DFT results

[TASK] C₅H₃IN₂O₂ in P1, at 4 GPa: calculated band-gap energy = 1.77 eV
[r2SCAN] GeMnRu in P6₃/mmc: net spin moment = 1.20 μ_B/atom
[MACE-MPA-0 (machine-learned potential)] SbZr₅ in Cmmm (remark: doubtful: it relaxed to a cell whose proportions differ from the given one's by over 8%): K0 = 80 GPa
[HSE06+D3(BJ)] H2ZnF4 in C2/m (remark: doubtful: it includes the strain energy of another functional's geometry): ΔEf = -1.92 eV atom⁻¹